Calculated properties

Sn2SiGeO8 in Pmmm (+1% strain applied along the [100] axis) was studied in GGA-PBEsol, where its hole conductivity effective mass (directional harmonic mean) equals 1.653 m_e, its strain energy Es equals 1.039 meV per atom and its uniaxial stress (+ tensile, − compressive) equals 3.288 GPa.